Computed values

compound  symmetry  case  functional  remark  result
bixbyite indium oxide  -  indium vacancies, 1 × 10²⁰ cm⁻³ defects in the -3 charge state on S6 indium sites, excluding phonon scattering by free carriers  r²SCAN + T-matrix and Boltzmann transport  this method missed its lab check on dopants that give free carriers; the defect's scattering is probably a little low; a lower structure may have been missed; this charge state may not be the stable one  average inverse phonon lifetime due to defects at 0.5 THz 0.26 ns⁻¹; average inverse phonon lifetime due to defects at 1 THz 4.5 ns⁻¹; average inverse phonon lifetime due to defects at 1.5 THz 25 ns⁻¹; average inverse phonon lifetime due to defects at 2 THz 61 ns⁻¹; average inverse phonon lifetime due to defects at 3 THz 97 ns⁻¹; average inverse phonon lifetime due to defects at 4 THz 100 ns⁻¹
*CH2CHCHCH2 → *CH2CHCCH2 + *H over Mo(110)  -  -  rev-vdW-DF2  not checked against measurements  reaction energy for separately adsorbed reactants and products -0.56 eV
diamond cubic silicon  -  Ti_Si, spin state with total moment 0 μB for defect charge 0 and 1 μB for defect charge -1  DD-r²SCAN  -  generalised configuration coordinate offset ΔQ between the 0 and -1 charge states 0.59 amu^½ Å; largest atom displacement on changing charge state, 0/-1 0.02 Å
hexagonal aluminum nitride  P6_3mc, hexagonal  glide on (0001) with slip vector 1/3[1-100], glide set, ε∥ = −2% (biaxial, in the slip plane, tension positive)  r2SCAN  -  modulus of the Burgers vector for this slip 1.758 Å